Calculated properties

HSE run on alpha-Al2O3 (space group No. 167), Co interstitial defect, charge +2, spin 3/2, about Ci symmetry, nucleus: O with 4 Al at 1.90 to 2.09 Å and 1 Co at 1.98 Å, 1.98 Å from the atom with the most spin, mean of 2 alike finished: p-orbital spin population in the atom's PAW sphere = 0.052 electrons